First-principles data

bare Ru(0001), reaction Hf(OtBu)4 → Hf(OtBu)3* + OtBu* (Hf(OtBu)4 = tetrakis(tert-butoxo)hafnium) at a full inhibitor layer of (dimethylamino)trimethylsilane (bound by SiMe3(NMe2) → SiC5H14N* + ½ H2; 1.9 per nm²), 1.57 nm² cell, gas at 10 Pa by transition-state theory on rev-vdW-DF2//r2SCAN+rVV10 (remark: not checked against measurements; from a constrained structure, not a true saddle; the inhibitors move aside, over an unknown barrier; with estimated vibrations) -> log10[k(250 °C)/s⁻¹] for the adsorbed precursor state reacting -14.4
amorphous Si3N4 with 4.3 NH2 and 4.3 NH per nm², reaction [C11H19O2]* + Hf(NMe2)4 → NMe2* + [C11H19O2]Hf(NMe2)3 (Hf(NMe2)4 = tetrakis(dimethylamido)hafnium) at a full inhibitor layer of 2,2,6,6-tetramethyl-3,5-heptanedione (enol) (bound by Hthd + NH2* → C11H19O2* + NH3; 1.7 per nm²), less one molecule per cell,, 1.16 nm² cell, gas at 10 Pa by transition-state theory on rev-vdW-DF2//r2SCAN+rVV10 (remark: not checked against measurements; from a constrained structure, not a true saddle; its edge-sharing tetrahedra may be unusually reactive; one patch of a glass that a learned potential made; other bonds change too; the reference layer relaxed to a lower form; the slab has a lower form; with estimated vibrations) -> log10[k(250 °C)/s⁻¹] for the adsorbed precursor state reacting -40.8
amorphous SiO2 surface bearing 4.1 OH groups per nm², reaction RuCpEt(CO)2 → Ru(C5H5)Et(CO)* + CO (RuCpEt(CO)2 = dicarbonyl(cyclopentadienyl)(ethyl)ruthenium), 1.45 nm² cell, gas at 10 Pa by transition-state theory on rev-vdW-DF2//r2SCAN+rVV10 (remark: this method missed its lab check on sticking probabilities; one patch of a glass that a learned potential made; the slab has a lower form; with estimated vibrations) -> log10[k(250 °C)/s⁻¹] for the adsorbed precursor state reacting -7.8
amorphous Al2O3 surface bearing 7.2 OH groups per nm², reaction O-[C6H15Si]* + MoO2Cl2 → O-MoOCl2(O[C6H15Si])* at a full inhibitor layer of butyl(dimethylamino)dimethylsilane (bound by SiMe2(nBu)(NMe2) + H* → SiC6H15* + C2H7N; 2.7 per nm²), less one molecule per cell,, 1.11 nm² cell, gas at 10 Pa by transition-state theory on ωB97M-V//r2SCAN+rVV10 (remark: not checked against measurements; an unconfirmed saddle; one patch of a glass that a learned potential made; the reference layer relaxed to a lower form; the slab has a lower form; with estimated vibrations) -> log10[k(400 °C)/s⁻¹] for the adsorbed precursor state reacting 3.5
amorphous HfO2 surface bearing 6.7 OH groups per nm², reaction [CH3S]* + HfCp(NMe2)3 → NMe2* + [CH3S]Hf(C5H5)(NMe2)2 (HfCp(NMe2)3 = (cyclopentadienyl)tris(dimethylamido)hafnium) at a full inhibitor layer of methanethiol (bound by MeSH + OH* → CH3S* + H2O; 3.3 per nm²), less one molecule per cell,, 1.19 nm² cell, gas at 10 Pa by transition-state theory on HSE06-D3(BJ)//r2SCAN+rVV10 (remark: not checked against measurements; one patch of a glass that a learned potential made; with estimated vibrations) -> log10[k(250 °C)/s⁻¹] for the adsorbed precursor state reacting -2.6